AsB3NP(010) (Cm), 4.4 Å film
functional: DFT-r2SCAN
computed energy gap: 0.36 eV

AlFe2GaRh2Ti2 (P-4m2), neutral antisite Ti on the Fe sublattice (Ti_Fe), 32-atom cell
functional: DFT-PBEsol
remark: doubtful: the moment doesn't fit the electron count, so bands are partly filled on this k-mesh
cell spin magnetic moment: 2.222 μB
largest local magnetic moment (spin contribution): 1.073 μB

InGa3Te2Se2 (Cm), sheet, 1 layer
functional: r2SCAN+D3(BJ)
energy of cleavage: 0.25 J/m²

Ga2RaSe6Si (P1)
functional: DFT-HSE06
computed maximum bandgap in the neighbourhood of the Fermi energy: 3.189 eV
computed occupied-unoccupied gap: 3.189 eV

HgS2Tl4 (P-1)
functional: DFT-PBEsol
remark: doubtful: it relaxed to a cell whose proportions differ from the given one's by over 8%
lowest q = 0 optical phonon frequency ν_opt (minus sign if imaginary): 26.82 1/cm

WCo2Ni, (100) film, about 9 Å thick ({110} on the underlying tetragonal axes)
functional: DFT-HSE06
E_vac − EF: 4.67 eV

ScZrTaO6 (P42nm), (100) surface, 4.8 Å film
functional: HISS+SOC
remark: doubtful: it includes the strain energy of another functional's geometry
surface energy per unit area: 1.28 J/m²

Hf6In2Pt (P-62m)
functional: r2SCAN+D3(BJ)-ATM+SOC
average DOS within approximately ±0.4 eV of the Fermi level: 0.835 states/eV per atom

IrRh3Cu3 (P63/m), (0001) surface, 8.6 Å film
functional: DFT-HSE06
E_vac − EF: 4.95 eV

Rh9Sc2W (P4/mmm), Ta atom occupying a Sc lattice site (Ta_Sc), 1 in 8
functional: BEEF-vdW
remark: doubtful: it includes the strain energy of another functional's geometry
substitutional energy: 0.03 eV

Ba3Cu2Pd2(010) (C2/m), 10.9 Å film
functional: r2SCAN+SOC
computed energy gap: 0.00 eV

LuS6ScY2 (C2/m)
functional: AM05
remark: doubtful: it includes the strain energy of another functional's geometry
mixing enthalpy with respect to Cmcm YLuS3 and Cmcm YScS3: 1.648 meV per atom

Cu2MgSnTe4 (P-42m), I atom occupying a Te lattice site (I_Te), 1 in 16
functional: DFT-r2SCAN
remark: doubtful: the average over energy may be far from the value at the Fermi level itself, and can even change the other way
average DOS within approximately ±0.4 eV of the Fermi level: 0.154 states/eV per atom

F3PdTl (Pm-3m), Hg atom occupying a Tl lattice site (Hg_Tl), 1 in 8
functional: DFT-PBEsol
average DOS within approximately ±0.4 eV of the Fermi level: 0.312 states/eV per atom

FeMgPtRh (F-43m), neutral antisite Rh on the Mg sublattice (Rh_Mg), 32-atom cell
functional: DFT-PBEsol
average DOS within approximately ±0.4 eV of the Fermi level: 0.807 states/eV per atom
spin polarisation of the electronic states near the Fermi level: -63.57 %
cell spin magnetic moment: 33.32 μB
largest local magnetic moment (spin contribution): 3.263 μB

InSc2Zr(100) (I4/mmm), 8.8 Å film
functional: vdW-DF-cx
average DOS within approximately ±0.2 eV of the Fermi level: 1.801 states/eV per atom